DFT results

Formula; Symmetry; Method; Result
Cu2AsF6; #15; r²SCAN+U+rVV10; "Bader volume averaged over Cu sites 10.8 Å³; Bader volume averaged over As sites 14.3 Å³; Bader volume averaged over F sites 13.8 Å³"
K2Y2Sb2S9; Pba2; r²SCAN; "Bader volume averaged over K sites 20.6 Å³; Bader volume averaged over Y sites 14.4 Å³; Bader volume averaged over Sb sites 21.1 Å³; Bader volume averaged over S sites 28.5 Å³"
CaGaO4B; #37; r²SCAN; "Bader volume averaged over Ca sites 12.6 Å³; Bader volume averaged over Ga sites 8.7 Å³; Bader volume averaged over B sites 1.6 Å³; Bader volume averaged over O sites 16.9 Å³"
C14H8ClCuN5O4; #9; r²SCAN+rVV10; "Bader volume averaged over Cu sites 10.7 Å³; Bader volume averaged over C sites 9.9 Å³; Bader volume averaged over O sites 16.8 Å³; Bader volume averaged over N sites 16.2 Å³; Bader volume averaged over H sites 5.9 Å³; Bader volume averaged over Cl sites 5.4 Å³"
LuAuSi; P-6m2; r²SCAN; "Bader volume averaged over Lu sites 14.2 Å³; Bader volume averaged over Au sites 24.9 Å³; Bader volume averaged over Si sites 17.9 Å³"
Y2Pt4Al3Si; P-4m2; r²SCAN; "Bader volume averaged over Y sites 15.3 Å³; Bader volume averaged over Pt sites 28.8 Å³; Bader volume averaged over Al sites 6.5 Å³; Bader volume averaged over Si sites 13.5 Å³"
NpAlCdO6; #163; r²SCAN; "Bader volume averaged over Cd sites 14.4 Å³; Bader volume averaged over Al sites 3.2 Å³; Bader volume averaged over Np sites 13.3 Å³; Bader volume averaged over O sites 13.5 Å³"
SnGa2Ag2; #127; r²SCAN; "Bader volume averaged over Ag sites 19.2 Å³; Bader volume averaged over Ga sites 17.3 Å³; Bader volume averaged over Sn sites 24.8 Å³"
Bi2ZnHf6; #189; r²SCAN; "Bader volume averaged over Hf sites 19.0 Å³; Bader volume averaged over Zn sites 20.0 Å³; Bader volume averaged over Bi sites 31.4 Å³"
YSm2Rb3O6; #12; r²SCAN; "Bader volume averaged over Rb sites 23.6 Å³; Bader volume averaged over Sm sites 16.0 Å³; Bader volume averaged over Y sites 12.9 Å³; Bader volume averaged over O sites 16.3 Å³"
Ti2Sr2O5; #12; r²SCAN+U; "Bader volume averaged over Sr sites 16.5 Å³; Bader volume averaged over Ti sites 10.9 Å³; Bader volume averaged over O sites 13.5 Å³"
InLiKI3; #11; r²SCAN+rVV10; "Bader volume averaged over K sites 22.8 Å³; Bader volume averaged over Li sites 4.1 Å³; Bader volume averaged over In sites 34.3 Å³; Bader volume averaged over I sites 54.7 Å³"
ZnPd9Y2; #123; r²SCAN; "Bader volume averaged over Y sites 13.1 Å³; Bader volume averaged over Pd sites 17.6 Å³; Bader volume averaged over Zn sites 11.5 Å³"
rutile-type CuF2; #136; r²SCAN+U; "Bader volume averaged over Cu sites 8.9 Å³; Bader volume averaged over F sites 12.3 Å³"
RhScZnO4; #74; r²SCAN; "Bader volume averaged over Zn sites 11.0 Å³; Bader volume averaged over Sc sites 8.1 Å³; Bader volume averaged over Rh sites 11.9 Å³; Bader volume averaged over O sites 12.1 Å³"
Mn2CrVTe6; R3; r²SCAN+rVV10; "Bader volume averaged over Mn sites 12.7 Å³; Bader volume averaged over Cr sites 12.5 Å³; Bader volume averaged over V sites 12.4 Å³; Bader volume averaged over Te sites 34.1 Å³"
La3Co2Ga2N3; I4/mmm; r²SCAN; "Bader volume averaged over La sites 20.4 Å³; Bader volume averaged over Co sites 14.3 Å³; Bader volume averaged over Ga sites 15.3 Å³; Bader volume averaged over N sites 15.8 Å³"
RbPt2Te3; R-3m; r²SCAN+rVV10; "Bader volume averaged over Rb sites 28.6 Å³; Bader volume averaged over Pt sites 24.1 Å³; Bader volume averaged over Te sites 35.7 Å³"
PtCo4Zr5; #123; r²SCAN; "Bader volume averaged over Zr sites 14.3 Å³; Bader volume averaged over Co sites 18.7 Å³; Bader volume averaged over Pt sites 23.7 Å³"
C6H7Br2N; #14; r²SCAN+rVV10; "Bader volume averaged over C sites 10.0 Å³; Bader volume averaged over H sites 5.4 Å³; Bader volume averaged over N sites 14.1 Å³; Bader volume averaged over Br sites 39.4 Å³"
hexagonal CsCdCl3; P63/mmc; r²SCAN+rVV10; "Bader volume averaged over Cs sites 37.5 Å³; Bader volume averaged over Cd sites 15.3 Å³; Bader volume averaged over Cl sites 30.6 Å³"
IrFe8Nb3; #160; r²SCAN; "Bader volume averaged over Nb sites 14.2 Å³; Bader volume averaged over Fe sites 12.1 Å³; Bader volume averaged over Ir sites 20.1 Å³"
C; #194; r²SCAN+rVV10; Bader volume averaged over C sites 8.9 Å³
NaVWO6; Cm; r²SCAN; "Bader volume averaged over Na sites 8.5 Å³; Bader volume averaged over V sites 6.9 Å³; Bader volume averaged over W sites 9.3 Å³; Bader volume averaged over O sites 15.2 Å³"